First-principles data

r2SCAN + T-matrix predicts that Pb on C's site in 3C-SiC (F-43m) (neutral) (remark: not checked against measurements) has a phonon-scattering resonance frequency f_res of 3.0 THz.